DFT results

## Ge4Si11C [No. 8], neutral point defect Va_Si (site 3 of 11), periodic cell with 32 atoms
DFT (LDA) results
average DOS within approximately ±0.4 eV of the Fermi level: 0.161 states/eV per atom

## Au5In6Sb4 [No. 1]
DFT-r2SCAN results
average DOS within approximately ±0.4 eV of the Fermi level: 0.361 states/eV per atom

## Rb2RuCl5Br [No. 107]
DFT-r2SCAN results
formation energy: -1.5 eV/atom

## hexagonal tungsten silicide [No. 180], point defect Cd_Si, sublattice concentration 1/18
DFT-HSE06 results
remark: doubtful: it includes the strain energy of another functional's geometry
energy of substitution: 2.4 eV

## WPd4 [No. 87], (001) surface, 3.8 Å thick
DFT-PBEsol results
work function: 5.2 eV

## Ga4Al4As5Sb3 [No. 156], point defect Sn_Ga (site 2 of 4), sublattice concentration 1/12
vdW-DF-cx results
remark: doubtful
net spin magnetic moment per cell: 0.237 μ_B
largest on-site spin moment: 0.041 μ_B

## Sr2Zn2GeSn [No. 187], (11-20) surface, 4.5 Å thick
r²SCAN+rVV10 results
electron affinity: 2.8 eV

## Sc6Si2C [Fm-3m]
DFT-PBEsol results
average DOS within approximately ±0.4 eV of the Fermi level: 0.894 states/eV per atom

## Au5Cu4Ga2 [C2/m], (100) surface, 8.6 Å film
DFT-PBEsol results
work function: 4.7 eV

## Ag2AsS3 [Imm2], (010) surface, 17.1 Å film
r²SCAN+D3(BJ)-ATM results
work function: 5.6 eV

## MnFe4Pt3Ni4 [Pmmm], neutral Ni vacancy (next to 6 Fe, 2 Ni and 4 Pt), 48-atom cell
DFT-PBEsol results
average DOS within approximately ±0.4 eV of the Fermi level: 0.987 states/eV per atom
spin polarisation near the Fermi level: -28.09 %
net spin magnetic moment per cell: 71.55 μ_B
largest on-site spin moment: 3.139 μ_B

## Ti2TaSn [No. 123], (110) surface, 7.2 Å thick
DFT-PBEsol results
work function: 4.5 eV

## EuCdPb [P63mc]
DFT-PBEsol results
V/N: 28 Å³ per atom

## FePt4Pd, thin film exposing the (101) face, thickness ≈ 11 Å, Au substituted for the outermost Pt
DFT-r2SCAN results
calculated band-gap energy: 0.0 eV

## TaMo [No. 129], (100) surface, 6.4 Å thick
DFT-PBEsol results
surface energy per unit area: 3.6 J m⁻²

## 2H-ScCuO2 [P63/mmc], Y substituting for Sc, 1 in 8
DFT-HSE06 results
calculated width of the largest electronic gap close to EF: 3.623 eV
calculated ε(lowest unoccupied) − ε(highest occupied): 3.623 eV
experiment: undoped ScCuO2 (phase not stated): band gap = 3.5 eV